Calculated properties

MgMn [Pm3̄m]
functional: DFT (PBEsol)
total magnetic moment per atom: 0.0 μB/atom

Mn₃Fe₃Ni₄ [P4/mmm], +2.4% strain applied along the [110] axis
functional: DFT (PBEsol)
remark: doubtful
total magnetic moment per atom: 1.0 μB/atom